First-principles data

NbSi2 (P6222), antisite disorder, long-range order parameter 0.50, where 1 is ordered and 0 random / r2SCAN on PBEsol geometries (remark: the lattice partly rebuilt itself on relaxing; not fully relaxed) / estimated relative weight of Nb states in the Fermi-level PDOS 79 % / estimated relative weight of Si states in the Fermi-level PDOS 21 %
cubic Rh (Fm-3m, cubic), O atoms dispersed at random in the lattice interstices, defect-to-lattice-site ratio 5.8:100 / r2SCAN on PBEsol geometries / estimated relative weight of Rh states in the Fermi-level PDOS 100 % / estimated relative weight of O states in the Fermi-level PDOS 0.0 %
Pd2Si (P-62m), randomly placed Pd vacancies, 5.8 per 100 lattice sites, or 9% of the Pd sites / r2SCAN on PBEsol geometries (remark: a cell changed shape, which a film might not allow) / estimated relative weight of Si states in the Fermi-level PDOS 17 % / estimated relative weight of Pd states in the Fermi-level PDOS 83 %
NiAl (Pm-3m), randomly placed Al atoms on Ni sites, 6.1 per 100 lattice sites, or 12% of the Ni sites / r2SCAN on PBEsol geometries / estimated relative weight of Ni states in the Fermi-level PDOS 88 % / estimated relative weight of Al states in the Fermi-level PDOS 12 %
amorphous Mo80N20, melt-quenched / r2SCAN on PBEsol geometries (remark: a learned potential made the glass) / approximate molybdenum share of the summed partial densities of states at the Fermi energy 97 % / approximate nitrogen share of the summed partial densities of states at the Fermi energy 3 %
cubic ScAl (Pm-3m, cubic), Al randomly substituted for Sc, 6.1 defects per 100 lattice sites, i.e. 12% of the Sc sublattice / r2SCAN on PBEsol geometries (remark: many defects may have changed form on relaxing; a cell changed shape, which a film might not allow) / estimated relative weight of Sc states in the Fermi-level PDOS 90 % / estimated relative weight of Al states in the Fermi-level PDOS 10 %
orthorhombic Ni2Si (Pnma, orthorhombic), Ni randomly substituted for Si, 3.1 defects per 100 lattice sites, i.e. 9% of the Si sublattice / r2SCAN on PBEsol geometries / estimated relative weight of Si states in the Fermi-level PDOS 5 % / estimated relative weight of Ni states in the Fermi-level PDOS 95 %
orthorhombic Cu3Al (Pmmn, orthorhombic), Cu randomly substituted for Al, 6.2 defects per 100 lattice sites, i.e. 25% of the Al sublattice / r2SCAN on PBEsol geometries / estimated relative weight of Al states in the Fermi-level PDOS 8 % / estimated relative weight of Cu states in the Fermi-level PDOS 93 %
tetragonal MoSi2 (I4/mmm, tetragonal), Si randomly substituted for Mo, 5.8 defects per 100 lattice sites, i.e. 17% of the Mo sublattice / r2SCAN on PBEsol geometries / estimated relative weight of Mo states in the Fermi-level PDOS 64 % / estimated relative weight of Si states in the Fermi-level PDOS 36 %
Al2Sc (Fd-3m), antisite disorder, long-range order parameter 0.76, where 1 is ordered and 0 random / r2SCAN on PBEsol geometries / estimated relative weight of Sc states in the Fermi-level PDOS 85 % / estimated relative weight of Al states in the Fermi-level PDOS 15 %
cubic CoSi (P2_13, cubic), B randomly substituted for Si, 3.1 defects per 100 lattice sites, i.e. 6% of the Si sublattice / r2SCAN on PBEsol geometries / estimated relative weight of Co states in the Fermi-level PDOS 96 % / estimated relative weight of Si states in the Fermi-level PDOS 3 % / estimated relative weight of B states in the Fermi-level PDOS 1 %
TiSi2 (Fddd), randomly placed Ti vacancies, 6.2 per 100 lattice sites, or 19% of the Ti sites / r2SCAN on PBEsol geometries / estimated relative weight of Ti states in the Fermi-level PDOS 75 % / estimated relative weight of Si states in the Fermi-level PDOS 25 %
cubic Mo (Im-3m, cubic), O atoms dispersed at random in the lattice interstices, defect-to-lattice-site ratio 12.0:100 / r2SCAN on PBEsol geometries / estimated relative weight of Mo states in the Fermi-level PDOS 98 % / estimated relative weight of O states in the Fermi-level PDOS 2 %
Ti (P63/mmc), randomly placed interstitial N atoms, 12.0 per 100 lattice sites / r2SCAN on PBEsol geometries / estimated relative weight of Ti states in the Fermi-level PDOS 100 % / estimated relative weight of N states in the Fermi-level PDOS 0.0 %
trigonal Pd2Al3 (P-3m1, trigonal), random vacancies on the Pd sublattice, 6.0 defects per 100 lattice sites, i.e. 15% of the Pd sublattice / r2SCAN on PBEsol geometries / estimated relative weight of Al states in the Fermi-level PDOS 27 % / estimated relative weight of Pd states in the Fermi-level PDOS 73 %
cubic Al3Sc (Pm-3m, cubic), H atoms dispersed at random in the lattice interstices, 12.0 defects per 100 lattice sites, starting position selected by DFT screening / r2SCAN on PBEsol geometries (remark: the interstitials may not be on their most stable site) / estimated relative weight of Sc states in the Fermi-level PDOS 64 % / estimated relative weight of Al states in the Fermi-level PDOS 35 % / estimated relative weight of H states in the Fermi-level PDOS 1 %